Calculated properties

Within r2SCAN meta-GGA, a neutral vacant Cd site (site 6 of 6) in ordered CdS0.5Se0.5 (#25) (32-atom supercell, referenced to the pure elements) is found to have a formation enthalpy of 3.85 eV. A neutral vacant Pt site in TiCo4Pt (#216) (24-atom supercell, referenced to the pure elements) was studied in r2SCAN meta-GGA (remark: doubtful), where its formation enthalpy equals 3.14 eV. Within r2SCAN meta-GGA, a neutral He interstitial defect in TiNi2Al5 (#139) (32-atom supercell, referenced to the pure elements) is found to have a formation enthalpy of 5.17 eV. Within r2SCAN meta-GGA, neutral antisite Ga on the P sublattice (site 4 of 5) in ordered GaP0.625Sb0.375 (#6) (32-atom supercell, referenced to the pure elements) (remark: doubtful) is found to have a formation enthalpy of 1.98 eV. Within TM, a neutral Ta vacancy in HfZrTa2Te8 (P-3m1) (36-atom cell, from the pure elements) (remark: doubtful: it includes the strain energy of another functional's geometry) is found to have a formation enthalpy of 1.84 eV. Neutral antisite S on the Te sublattice (next to 2 Ge and 1 Sn) in Sn2Ge2STe3 (#6) (32-atom supercell, referenced to the pure elements) was studied in rVV10, where its formation enthalpy equals -0.47 eV. Within HSE06 hybrid DFT, a neutral Li interstitial defect in Ni2PbPtO6 (#146) (40-atom supercell, referenced to the pure elements) (remark: doubtful: it includes the strain energy of another functional's geometry) is found to have a formation enthalpy of -1.12 eV. A neutral vacant Mg site in Mg2CdZn2O5 (#5) (30-atom supercell, referenced to the pure elements) was studied in r2SCAN meta-GGA, where its formation enthalpy equals 8.88 eV.